Computed values

At the optB88-vdW level, Sr4BiMoH4 (Cmmm) (remark: doubtful: it includes the strain energy of another functional's geometry) shows an energy of mixing from Sr2BiH2 and Sr2MoH2 in the I4/mmm structure of -27.93 meV/atom.